Computed values

Compound; Symmetry; Case; Method; Remark; Surface energy [J/m²]
LaAg2Sb2; P4/nmm; (103) surface; r2SCAN+rVV10; perhaps lowered by a distortion; 0.7
SrCs2P2O7; C2/c, monoclinic; (100) surface; r2SCAN+rVV10; perhaps lowered by a distortion; 0.8
Ir2Sc6O; P21/c, monoclinic; (10-4) surface; DFT-r2SCAN; -; 1.4
Te2BrCl; C2/m, monoclinic; (20-1) surface; r2SCAN+rVV10; -; 0.1
LuCoO3 perovskite; Pnma; (301) surface, no spin; DFT-r2SCAN; may be polar; 2.0
NbSiO4; Pmmn; (001) surface; DFT-r2SCAN; -; 1.8
Al2Ti3O; P4132, cubic; (210) surface; DFT-r2SCAN; -; 2.1
SnCa2Ge2; P4/mbm, tetragonal; (110) surface; DFT-r2SCAN; -; 0.7
CaSnGeO5; P-1; (110) surface; DFT-r2SCAN; -; 0.9
CuMg2AlSe4; I-42m; (102) surface; r2SCAN+rVV10; -; 0.7
MoWB; Fmmm, orthorhombic; (101) surface; DFT-r2SCAN; -; 3.4
HgCuAgSiTe4; I-4, tetragonal; (101) surface; DFT-r2SCAN; may be polar; 0.4
chalcopyrite-type zinc tin antimonide; -; (213) surface; r2SCAN+rVV10; may be polar; 0.7
In4SrLi; Immm, orthorhombic; (110) surface; DFT-r2SCAN; perhaps lowered by a distortion; 0.6
Mg7SiN6; Ibam, orthorhombic; (121) surface; DFT-r2SCAN; -; 1.6
AlAgTeS; Cc, monoclinic; (11-1) surface; r2SCAN+rVV10; -; 0.5